When Pb$_3$Si$_2$C$_3$ (Fmm2) is calculated with DFT-HSE06, the min. optical phonon freq. at Γ (imag. as negative) is -158.2 1/cm.
When NiAl$_7$ (C2/m) is calculated with DFT-r2SCAN, the electronic DOS in a window of about ±0.2 eV centered on the Fermi energy is 0.357 states/eV per atom.
When VWRhNi (Pmmm) is calculated with MACE-MPA-0 (machine-learned potential), the bulk elastic modulus is 256 GPa.
We ran DFT-PBEsol on Sr$_2$InO$_3$Cl (P4/nmm) and found that its E$_{form}$ is -2.36 eV atom⁻¹.